First-principles data

DFT (PBEsol) predicts that Cu3N (cuprous nitride) (space group Pm-3m, cubic) (+3.6% shear strain between [001] and [110]) has an energy relative to the unstrained cell of 1.031 meV/atom and a shear stress of 0.704 GPa.
DFT-LDA gives hexagonal diamond Si (space group P63/mmc) (-3.6% biaxial strain in the (11-20) plane) an energy relative to the unstrained cell of 34.18 meV/atom and a mean in-plane stress, positive in tension of -7.596 GPa.
MACE-MPA-0 (machine-learned potential) predicts that CdBiAsO5 (space group P-1, triclinic) (-3% biaxial strain in the (001) plane) has an energy relative to the unstrained cell of 8.111 meV/atom and a mean in-plane stress, positive in tension of -2.907 GPa.
PET-MAD-S 1.6 (machine-learned potential) gives LaCo2B2 (lanthanum cobalt boride) (space group I4/mmm, tetragonal) (-1.5% uniaxial strain along [001]) an energy relative to the unstrained cell of 1.730 meV/atom and a uniaxial stress, positive in tension of -2.726 GPa.
r²SCAN+D3(BJ)-ATM predicts that N-niobia (space group C2/m, monoclinic) (-2.4% biaxial strain in the (001) plane) has an energy relative to the unstrained cell of 19.82 meV/atom and a mean in-plane stress, positive in tension of -9.278 GPa.
DFT (PBEsol) gives In2B2Al3As7 (space group R3m) (-3% biaxial strain in the (0001) plane) an energy relative to the unstrained cell of 18.55 meV/atom and a mean in-plane stress, positive in tension of -4.729 GPa.
PET-MAD-S 1.6 (machine-learned potential) predicts that BeCd3Te4 (beryllium cadmium telluride) (space group I-42m, tetragonal) (+1.12% shear strain between [100] and [001]) has an energy relative to the unstrained cell of 0.250 meV/atom and a shear stress of 0.247 GPa.
SevenNet-l3i5 (machine-learned potential) gives Ba2TiSnO6 (barium titanium tin oxide) (space group Fm-3m, cubic) (-1.5% biaxial strain in the (001) plane) an energy relative to the unstrained cell of 5.778 meV/atom and a mean in-plane stress, positive in tension of -4.572 GPa.
N12 predicts that Mg2LaTaO6 (magnesium lanthanum tantalum oxide) (space group R-3, rhombohedral) (+2% uniaxial strain along [11-20]) has an energy relative to the unstrained cell of 3.251 meV/atom and a uniaxial stress, positive in tension of 4.418 GPa.
PET-OMAD-S (machine-learned potential) predicts that hcp Ru (space group P63/mmc) (+2.25% shear strain between [1-100] and [0001]) has an energy relative to the unstrained cell of 3.708 meV/atom and a shear stress of 3.976 GPa.
DFT (PBEsol) predicts that CSi5 (space group R32, rhombohedral) (+0.5% biaxial strain in the (0001) plane) has an energy relative to the unstrained cell of 0.690 meV/atom and a mean in-plane stress, positive in tension of 1.398 GPa.
PET-OMat-S (machine-learned potential) predicts that Co4Ni (space group Immm) (+2% biaxial strain in the (100) plane) has an energy relative to the unstrained cell of 10.22 meV/atom and a mean in-plane stress, positive in tension of 7.391 GPa.